First-principles data

r2SCAN on HSE06 geometries gives the Mn_Ga-Sn_Ga complex in gallium nitride (GaN) (charge 0, spin 5/2, about C1 symmetry, nucleus: Ga with 4 N at 1.90 to 1.98 Å, 3.23 Å from the atom with the most spin, the lower in isotropic coupling's size of 2 such) a C_Q(⁶⁹Ga) of 15.4 MHz and a Voronoi spin population of the atom of 0.010 electrons.